Simulation summary

| Formula | Space group | Theory | Shear modulus μ [GPa] | Young's modulus of elasticity [GPa] |
|---|---|---|---|---|
| ZrTi2N | Cmmm | DFT-r2SCAN | 96 | 237 |
| Ti2VPd | P4/mmm | DFT-r2SCAN | 54 | 143 |
| ScCoGa4 | Cmcm | DFT-r2SCAN | 47 | 124 |
| Sr3Cu2Sc2O5S2 | I4/mmm | DFT-r2SCAN | 50 | 128 |
| Fe3Ga3Si2 | P-1 | DFT-r2SCAN | 64 | 165 |
| Ga2Te2S | Imm2 | r2SCAN+rVV10 | 20 | 50 |
| ScNbSi | Pnma | DFT-r2SCAN | 61 | 157 |
| MnNi6Zn | P4/mmm | DFT-r2SCAN | 90 | 233 |
| Ag2BeSnS4 | I-4 | r2SCAN+rVV10 | 18 | 50 |
| InGa7O12 | P-1 | DFT-r2SCAN | 75 | 196 |
| Na3PdIn3O8 | R-3m | DFT-r2SCAN | 56 | 141 |
| BaZr2F10 | C2/c | DFT-r2SCAN | 16 | 42 |
| Sc3TiN4 | Cmmm | DFT-r2SCAN | 183 | 436 |
| Co8Zn | I4/mmm | DFT-r2SCAN | 90 | 234 |
| Ti3Co5 | Im-3m | DFT-r2SCAN | 79 | 204 |
| Ti3AlC4 | Pm-3m | DFT-r2SCAN | 155 | 385 |
| BaAgSF | P4/nmm | DFT-r2SCAN | 27 | 69 |
| breyite (calcium metasilicate) | P-1 | r2SCAN+rVV10 | 46 | 117 |
| Li8TiO6 | P63cm | DFT-r2SCAN | 53 | 129 |
| DyAl3 | P63/mmc | DFT-r2SCAN | 67.3 | 158 |
| Y3Ni | Pnma | DFT-r2SCAN | 20 | 52 |
| HgGa2O4 | Fd-3m | DFT-r2SCAN | 50 | 137 |
| Ti5GeSi2 | I4/mcm | DFT-r2SCAN | 90 | 223 |
| Ni5O6 | C2/m | DFT-r2SCAN | 85.6 | 220 |